[r2SCAN+rVV10] LiCrGe2O6(0 0 1) slab (space group C2/c, no. 15), 5.1 Å film: ionization energy = 6.22 eV
[DFT-HSE06] BaZnIn (space group C2/m, no. 12), neutral Ba-site vacancy (VBa), 24-atom cell, from the pure elements (remark: doubtful: it includes the strain energy of another functional's geometry): formation energy E_f = 2.08 eV